First-principles data

Formula & Space group & Theory & Remark & Net moment [μB per atom] \\
\hline
Ga$_{16}$CuBi$_{8}$S$_{31}$ & #1 & r²SCAN & the magnetic order is undecided & 0.02 \\
In$_{4}$AgSr & #63 & r2SCAN+rVV10 & - & 0.00 \\
NiMnP$_{2}$ & #26 & r2SCAN+rVV10 & - & 0.00 \\
fluorite-type In$_{2}$Pt & - & r²SCAN & - & 0.00 \\
B$_{4}$PF$_{9}$ & #62 & r²SCAN & - & 0.00 \\
ScGeSe & #166 & r2SCAN+rVV10 & - & 0.00 \\
MgCaB$_{2}$O$_{5}$ & #14 & r²SCAN & - & 0.00 \\
HfAsS & #71 & r2SCAN+rVV10 & - & 0.00 \\
CaBi2Ta2O9 & Cmc21 & HSE & - & 0.00 \\
Sn$_{3}$Au$_{5}$La$_{2}$ & #115 & r²SCAN & - & 0.00 \\
Bi16HfSn15O56 & R-3 & r²SCAN & - & 0.00 \\
Cu$_{2}$SiTe$_{3}$ & #9 & HSEsol & - & 0.00 \\